Task: estimate the r2SCAN result for MnPb4 [No. 229].
Answer: volume 29.9 Å³/atom

Task: estimate the PBEsol result for PbGeTe4 [No. 97] (+1% biaxial strain in the (001) plane, other dimensions held).
Answer: lowest optical phonon at the zone centre (negative if imaginary) -92.38 cm⁻¹

Task: estimate the r²SCAN+D3(BJ) result for MgVBr4 [No. 10].
Answer: net moment 0.50 μB/atom

Q: What does SCAN+rVV10 give for GePb2 [No. 156]?
A: The density of states within about 0.4 eV of the Fermi level is 0.271 states/eV per atom.

Task: estimate the LDA result for Mg3ZnO4 [Pm-3m] (at 10 GPa).
Answer: volume 8.7 Å³/atom

Task: estimate the PBEsol result for BePbSSe [R3m].
Answer: bulk modulus 24 GPa

Q: What does SevenNet-0 (machine-learned potential) give for PbTe3 [No. 123]?
A: The lowest optical phonon at the zone centre (negative if imaginary) is -39.47 cm⁻¹.

Q: What does HSE03+SOC give for Hf2MoN3 [No. 71]?
A: The calculated band gap is 0.00 eV.

Q: What does rev-vdW-DF2 give for BaAu2Te2 [P-3m1]?
A: The elastic constant C44 is 7.27 GPa and the Poisson's ratio (Hill average) is 0.341.

Task: estimate the PBEsol result for Fe8Sb3As [No. 107].
Answer: energy of mixing from Fe2As and Fe2Sb in the P4/nmm structure 39.82 meV/atom, Poisson's ratio (Hill average) 0.334, longitudinal speed of sound in a polycrystal 4.131 km/s, transverse speed of sound in a polycrystal 2.061 km/s and elastic Debye temperature 281.9 K

Task: estimate the PBEsol result for InAl2PAs2 [No. 156] (-1% uniaxial strain along [0001]).
Answer: calculated band gap 0.88 eV

Q: What does PBEsol give for Ge3Si5C8 [P3m1]?
A: The lowest optical phonon at the zone centre (negative if imaginary) is 85.08 cm⁻¹, the mean electronic relative permittivity is 7.469, the mean lattice thermal conductivity at 300 K is 182.1 W/(m K), the lattice thermal conductivity across the c axis at 300 K is 225.5 W/(m K), the mean lattice thermal conductivity at 300 K with a single isotope of each element is 254.9 W/(m K) and the long-wavelength refractive index (mean over directions) is 2.733.